DFT results

According to LAK on r²SCAN geometries, an O atom (bonded to 2 In, 1 Ga and 1 Zn; 3.53 Å from the defect) at interstitial H (charge +1; as a hydroxyl; nearest metals Ga at 2.4 Å, In at 2.6 Å, In at 2.9 Å, In at 3.1 Å and In at 3.3 Å) in non-crystalline In–Ga–Zn oxide with [In]:[Ga]:[Zn] = 10:1:1 (remark: such values missed their lab check; a learned potential made the glass; includes a lasting rearrangement of the glass) has a ¹⁷O QCC (C_Q) of 2.39 MHz.